According to B3LYP-D4/C-PCM with no outer waters, aqueous [CrF2(OH)3(H2O)]²⁻ (octahedral, quartet) has a Cr–F bond length of 1.957 Å, a shortest bond distance r(Cr–OH) of 1.950 Å, a longest Cr–O(hydroxide) bond length of 1.973 Å and a Cr–OH2 bond length of 2.196 Å.